Calculated properties

At the r2SCAN+rVV10//rev-vdW-DF2 level, NH2 adsorbed on a (321) molybdenum surface already carrying 1.8 acetylacetonate groups per square nanometer (1.67 nm² cell, acac: acetylacetonate) (remark: the same calculation in rev-vdW-DF2 missed its lab check on clean surfaces; the layer has a lower arrangement that the search missed; the clean surface's cell may differ in width) shows a ΔE_ads relative to the clean surface (positive = weaker adsorption) of 0.05 eV.

At the ωB97M(2) with measured sublimation enthalpies and rev-vdW-DF2's formation energy of the solid level, the reaction TiI4(g) + 3/2 Si3H8(g) → TiSi2(s) + SiI4(g) + 3 H2(g) + 3/2 SiH4(g) (remark: the same calculation in ωB97M-V missed its lab check) shows an enthalpy of reaction at 298 K of -1.00 eV.

According to r2SCAN with a full core hole, an O atom (neighbours Zn at 1.91 Å (which has 4 O), Zn at 1.93 Å (4 O), In at 2.02 Å (5 O)) in amorphous indium zinc oxide with an atomic In:Zn ratio of 1:5 (defect-free, quenched sample 6, 1 eV broadening, energy scale calibrated to ZnO's measured peak) (remark: not checked against measurements; a learned potential made the glass) has an O K-edge absorption cross section at the 1st of 4 peaks of 0.75 Mb, an O K-edge absorption cross section at the 2nd of 4 peaks of 0.77 Mb, a peak absorption cross section σ_peak at the oxygen K edge (3rd peak out of 4) of 0.68 Mb and an absolute height of the 4th of 4 oxygen K-edge XAS peaks of 0.42 Mb.

According to r2SCAN+rVV10//rev-vdW-DF2, the reaction CH2OH* → HCHO* + H* on Al-terminated Ni2Al3(10-11) (remark: the same calculation in rev-vdW-DF2 missed its lab check) has a reaction barrier measured from the adsorbed reactant of 0.74 eV.

According to PBE0-D3(BJ)/SMD//B3LYP-D4, the formation of W(O)2(OH)(NH2) and W(O)2Cl(OH) from HCl and W(O)2(OH)(NHW(O)2(OH)) in an aqueous medium (undissociated molecules at 1 mol/L in pure water, no explicit solvent) (remark: checked against only a few measurements) has a free energy of reaction ΔG_r (T = 25 °C) of -57.9 kJ mol⁻¹.

At the HSE06 level, interstitial O near the interface of amorphous ZrO2 on amorphous SiO2 (0.8 Å into the amorphous ZrO2 from interface 1, bonded to 2 O at charge +2, bonded to 3 Zr at charge -2) (remark: one site in one model; the defect moves or rebonds away from this site; not converged with the cell's size; its depth differs with its charge; this method missed its lab check) shows a (0/-2) charge transition level above the a-SiO2 VBM of 2.41 eV and an energy from the 0/-2 transition level up to the amorphous SiO2 CBM of 5.06 eV.

At the harmonic transition-state theory on r2SCAN+rVV10//rev-vdW-DF2 level, the reaction HCHO* → CH2* + O* on Ir(111) precovered with 2.5 Me-amd per nm² (1.61 nm² cell, Me-amd: N,N'-dimethylacetamidinate) (remark: the same calculation in rev-vdW-DF2 missed its lab check on clean surfaces' barriers) shows a base-10 logarithm of the forward reaction rate constant in s⁻¹ at 200 °C of 1.4, a base-10 logarithm of the forward reaction rate constant in s⁻¹ at 300 °C of 3.4, a base-10 logarithm of the forward reaction rate constant in s⁻¹ at 400 °C of 4.8 and a log10 of the reverse rate constant in s⁻¹ at 300 °C, per site at unit coverages of 2.3.

At the PBEsol level, (Ba,Nb)-codoped ZrO2 in the non-polar Pbcn phase, with Ba on 6.25% and Nb on 12.5% of cation sites (stress-free, one quasi-random Zr26Nb4Ba2O64 cell) (remark: not checked against measurements) shows a shortest pseudocubic lattice parameter of 5.006 angstrom, an intermediate axis length of the pseudocubic unit cell of 5.206 angstrom and a long-axis lattice parameter of the pseudocubic cell of 5.623 angstrom.

At the r2SCAN+rVV10 with HSE06 band edges level, gallium on the cadmium site (Ga_{Cd}) in sphalerite-type cadmium telluride (remark: a further charge may be stable; this method missed its lab check) shows a highest thermodynamically stable charge state of 1 e and a lowest stable charge state q of 0.00 e.

According to LAK on r2SCAN geometries, F-43m GaAs containing 6.9×10²⁰ cm⁻³ of Sn_As defects (3.12% of As sites) (periodic array of neutral dopants, at the undoped r2SCAN lattice, no spin-orbit coupling) (remark: not checked against measurements) has an E_V − E_F (undoped host with the same number of holes in jellium) of 0.221 eV.

At the RPBE-D3//r2SCAN+rVV10 level, AlEt3 adsorbed on fluorinated rutile TiO2(110), with 5.2 terminal F and 5.2 bridging F per nm² (coverage 0.87 per nm², intact) (remark: not checked against measurements; the gap nearly closes, so it's sensitive to the cell and method; depends on the slab's thickness; counts from the monomer, though the vapour can be largely dimers; the surface is metastable, as it has a lower form; at best metastable, as a reacted form is lower in r2SCAN+rVV10) shows an adsorption energy, defined as E(adsorbate/surface) − E(surface) − E(free adsorbate) of -0.78 eV.

At the r2SCAN+rVV10 level, the tetragonal P42/nmc phase of HfO2 with selenium on 3.12% of the anion sites (stress-free, Hf32O62Se2 cell) (remark: the tetragonal cell is distorted, and is tetragonal only on average) shows an effective number of nearest neighbors of Hf of 6.2, a mean bond length of hafnium atoms of 2.127 angstrom, an effective number of nearest neighbors of O of 3.2, a mean bond length of oxygen atoms of 2.127 angstrom, an effective number of nearest neighbors of Se of 3.9 and a mean bond length of selenium atoms of 2.631 angstrom.

According to PBE0-D3(BJ)/SMD//B3LYP-D4 with no outer waters, the formation of [Sn(H2PO4)2(H2O)] and 3 H2O from [Sn(H2PO4)(H2O)4]⁺ and H2PO4⁻ in aqueous solution (ligand, in any protonation state: phosphate) (remark: the same calculation in ωB97M-V/SMD missed its lab check; the method's mean absolute error on like measurements is 10.0 log units) has a log K for binding at 25 °C of 11.1.

At the dielectric-dependent r2SCAN hybrid on r2SCAN geometries level, the V_P defect at the pure-edge Lomer dislocation with P core in InP (indium phosphide) [F-43m] (Burgers vector 1/2⟨110⟩, line along ⟨110⟩, glide plane (001), core structure: 5/7 ring, one defect per 16.7 Å of line) (remark: the same calculation in r2SCAN missed its lab check in Si; includes the potential of a charged line, which depends on the cell; the crystal between the cell's cores is strongly sheared) shows a defect–dislocation binding energy for q = +1, positive for attraction of 1.23 eV.

According to r2SCAN with half a core hole, an O atom (neighbours Zn at 1.95 Å (which has 4 O), Ga at 1.96 Å (3 O), Zn at 1.98 Å (4 O), In at 2.21 Å (5 O); 3.21 Å from the defect) at an O vacancy (charge 0; the missing O was bonded to 1 Ga and 2 Zn; nearest metals Zn at 1.3 Å, Ga at 1.6 Å, Ga at 2.8 Å, Zn at 2.9 Å and Zn at 3.4 Å) in amorphous multicomponent oxide with In, Ga and Zn cations in a mole ratio of 1:3:6 (remark: such values missed their lab check; a learned potential made the glass) has an O K-edge XAS onset shift vs. the same atom in the defect-free structure of 0.15 eV and a centre-of-gravity shift of the O K-edge absorption spectrum with respect to the same atom in the defect-free cell of -0.19 eV.

At the HSE06 on r2SCAN geometries level, an In atom (neighbours O at 2.07, 2.09, 2.12, 2.27 and 2.28 Å; nearest metal Ga at 2.97 Å; 3.85 Å from the defect) at an O vacancy holding one H (charge 0; as H on metal; the missing O was bonded to 1 In and 2 Ga; nearest metals Ga at 1.7 Å, In at 2.2 Å, Ga at 2.9 Å, Ga at 3.2 Å and Ga at 3.6 Å) in amorphous multicomponent oxide with In, Ga and Zn cations in a mole ratio of 1:4:1 (remark: a learned potential made the glass; it may ionize in a larger cell; this form is never the stable one in HSE06) shows a N_s↑ − N_s↓ in the atom's PAW sphere of 0.003 electrons, a spin-up minus spin-down p occupancy of the atom's PAW sphere of 0.000 electrons and a net spin of d character in the atom's projector augmented-wave sphere of 0.000 electrons.

At the HISS level, an interstitial carbon atom (C_{i}) in m-zirconia (net spin 1 μB at charge -3 and 0 μB at charge -4, in a metastable form at charge -4) (remark: one charge is never the lowest (negative U); the same atoms are lower as another defect; such values missed their lab check) shows a vertical defect-to-conduction-band transition energy, initial charge -4 of 2.73 eV.

At the rev-vdW-DF2 on r2SCAN+rVV10 geometries level, the reaction Si-C + HCl → Si-Cl + H-C of one molecule with one Si-C bond in amorphous SiOCN (hydrogen content 11 at.%, cell composition Si40O40N18C10H14) (at one 2.02 Å bond picked as typical, with the attacked Si bonded to 2 O and 2 C, and the leaving C to 4 Si at angles of 100°, 110° and 122° to the bond) (remark: the same calculation in r2SCAN+rVV10 missed its lab check on reaction energies; the glass is a bond-switching model; other bonds change too) shows a product-state energy with the free molecule plus empty glass as the zero of energy (negative = more stable) of -0.70 eV.

According to r2SCAN ΔSCF, an O atom (bonded to 1 H at 0.99 Å, 1 Ti at 2.04 Å and 2 Hf at 2.25 to 2.51 Å; bonded to the added H; 2.2 Å into the monoclinic HfO2(010) from the electrode's outer plane) at interstitial H (2.1 Å into the monoclinic HfO2(010) from the electrode's outer plane) in a stack of monoclinic HfO2(010) slab contacted on both sides by TiN(001), with a surplus of 7.5 O atoms nm⁻² (remark: atoms' shifts narrowly missed their lab check; one small model of the interface; the shift's zero is unsure by a few tenths of an eV) has an O 1s core-level shift relative to the mean binding energy 3 to 5.5 Å from the metal in defect-free monoclinic HfO2(010) of 0.54 eV.

At the r2SCAN level, a monolayer of Al2S2Se adopting the α-In2Se3 structure, layer sequence S–Al–Se–Al–S from top to bottom (in a form that is polar, but stacked as AbBaC, on the polar form's lattice) (remark: not checked against measurements) shows a relative energy with respect to the polar structure of -9.68 meV per 5-atom cell.

According to HSE06, the hafnium–zinc complex (Hf_{In}–Zn_{Ga}) in InGaZnO4 (IGZO) [P2/m] (Ga and Zn ordered in rows, charge +1, spin 1/2, on the In site with 6 O at a mean 2.19 Å, about Cs symmetry, nucleus: O with 1 Ga at 1.94 Å and 2 Zn at 2.05 Å, with the most spin) has a ¹⁷O isotropic hyperfine coupling constant of -55.3 MHz, an anisotropic part b of the ¹⁷O hyperfine interaction (A∥ = a_iso + 2b) of -125 MHz, a C_Q(¹⁷O) of -12.7 MHz, an EFG asymmetry parameter η of 0.19, a Voronoi spin population of the atom of 0.823 electrons and a N_s↑ − N_s↓ in the atom's PAW sphere of 0.013 electrons.

According to ωB97M-V//ωB97X-D3(BJ), the pre-reaction complex of the gas-phase protolysis TiCl4 + CH3C(O)OH → Ti(CH3C(O)O)Cl3 + HCl (singlet) (remark: not checked against measurements) has a relative enthalpy at 298 K (vs. separated reactants) of -47.0 kJ mol⁻¹.

At the HSE06+rVV10 on r2SCAN+rVV10 geometries level, lone rhenium atom on a free-standing one-layer InSe membrane with one missing Se atom in the top face (remark: the same calculation in r2SCAN+rVV10 missed its lab check) shows an E_b at the lowest-energy site, relative to the free atom (positive = bound) of 5.58 eV, an E_TS (through-sheet penetration, free atom = 0) of -1.74 eV, an energy of the most strongly bound site measured from the adatom state on the pristine sheet of -5.08 eV and a transition-state energy of through-layer migration, adatom on the pristine layer as reference of -1.24 eV.

At the r2SCAN+rVV10 level, a tetragonal KNbO3(001) thin film (space group P4mm) with gold (001) top and bottom electrodes shorted together (16 cation planes thick, ending in NbO2 below and KO above, fcc Au strained to fit the film, abrupt single-domain model, polarized toward the top interface, planes counted from the interface that the polarization points away from) (remark: not checked against measurements) shows a DOS at the Fermi level in cation layer 1 of 0.024 per eV per cation, a DOS at the Fermi level in cation layer 2 of 0.00087 per eV per cation, a DOS at the Fermi level in cation layer 3 of 0.0022 per eV per cation, a DOS at the Fermi level in cation layer 4 of 1.6e-05 per eV per cation, a DOS at the Fermi level in cation layer 5 of 0.00017 per eV per cation and a DOS at the Fermi level in cation layer 6 of 7.3e-07 per eV per cation.

According to r2SCAN, germanium diffusion via vacancies in Ni3Si (trinickel silicide) [Pm-3m] (starting from Ge on Ni's site and a vacancy of Ni, whose lowest pair has Ge moved to Si's site) (remark: not checked against measurements; an upper bound; activation energies built on it missed their lab check) has a migration barrier in all three dimensions of 1.19 eV and a highest saddle-point energy for solute jumps, relative to the most stable solute–vacancy pair of 0.98 eV.

According to r2SCAN on r2SCAN+rVV10 geometries, a free-standing (-111) slab of monoclinic (P21/c) ZrO2 with 6 cation layers (with 2 H2O taken up on each face, doped with 1 Sr for Zr and 1 O vacancy per 44 Å² cell, dopants in the outermost cation layer) (remark: the same calculation in r2SCAN+rVV10 missed its lab check; includes a lasting rearrangement of the host) has a Sr segregation energy relative to the central layer of the film, negative for favorable segregation of -2.061 eV per Sr.

At the HSE06 on r2SCAN geometries level, an O atom (bonded to 3 In and 1 Ga at 1.86 to 2.35 Å) in amorphous multicomponent oxide with In, Ga and Zn cations in a mole ratio of 2:1:2 (defect-free, quenched sample 5) (remark: such values missed their lab check; a learned potential made the glass; the sign means little, as η is near 1) shows a ¹⁷O QCC (C_Q) of -2.29 MHz.

At the LAK on r2SCAN geometries level, an O atom (neighbours In at 2.10 Å (which has 5 O), In at 2.13 Å (6 O), In at 2.25 Å (6 O), In at 2.42 Å (5 O); 3.06 Å from the defect) at an O vacancy with one H 3.6 Å away (charge 0; as H on metal; the missing O was bonded to 4 In; the metals nearest to the vacant site are In at 2.0 Å, In at 2.2 Å, In at 2.4 Å, In at 2.5 Å and In at 3.5 Å) in amorphous indium zinc oxide with an atomic In:Zn ratio of 5:1 (remark: a learned potential made the glass; it may ionize in a larger cell; this form is never the stable one in HSE06) shows a N_s↑ − N_s↓ in the atom's PAW sphere of 0.005 electrons and a spin-up minus spin-down p occupancy of the atom's PAW sphere of 0.038 electrons.

At the level of a collision-limit estimate on CCSD(T)//PBE0-D3(BJ), the gas-phase reaction AlH3(py) → AlH3 + pyridine (py: pyridine) (remark: not checked against measurements) shows an upper bound on log10(k∞/s⁻¹) at 200 °C of 3.3, an upper bound on log10(k∞/s⁻¹) at 300 °C of 5.7 and an upper bound on log10(k∞/s⁻¹) at 400 °C of 7.4.

According to harmonic transition-state theory on optB88-vdW//rev-vdW-DF2, the reaction SiF3CH3* → CH3* + SiF3* on Si-terminated ZrSi2(021) (axes c < a < b) (remark: the same calculation in rev-vdW-DF2 missed its lab check on barriers) has a base-10 logarithm of the forward reaction rate constant in s⁻¹ at 200 °C of -4.7, a base-10 logarithm of the forward reaction rate constant in s⁻¹ at 300 °C of -1.9, a base-10 logarithm of the forward reaction rate constant in s⁻¹ at 400 °C of 0.0, a log10 of the reverse rate constant in s⁻¹ at 300 °C, per site at unit coverages of -8.4 and a log10 of the reactive uptake coefficient per gas-surface collision at T = 300 °C of -14.4.

According to ωB97M-V/SMD//B3LYP-D4, the transition state of the first step of aqueous silicon–nitrogen bond cleavage by HF in the silicon nitride model compound Si(OH)3–NH2 (no further explicit waters, etchant at 1 mol/L, associative path; at this point: Si-F forms) has a Wiberg bond index of the Si–N bond to the leaving group of 0.53, a charge of the central Si in Knizia's intrinsic atomic orbital scheme of 1.95 e, a net atomic charge of the leaving N from IAO population analysis of -0.81 e and a bond order (Wiberg) of the nascent Si–F bond of 0.12.

At the r2SCAN + T-matrix and Boltzmann transport level, iron on the carbon site (Fe_{C}) in 4H-silicon carbide (4H polytype, quasi-cubic (k) C site, charge +1, 1 unpaired electron, Fe relaxed off the site, like an interstitial beside a vacancy, no free-carrier scattering, 1e20 defects/cm³, averaged over directions) (remark: this method missed its lab check on dopants that give free carriers; the defect's scattering is probably a little low; leaves out scattering by the defect's spin or reorientation; may not be converged in the phonon mesh) shows a phononic thermal conductivity k_ph at 200 K of 241 W/mK, a phononic thermal conductivity k_ph at 400 K of 109 W/mK and a phononic thermal conductivity k_ph at 600 K of 76.5 W/mK.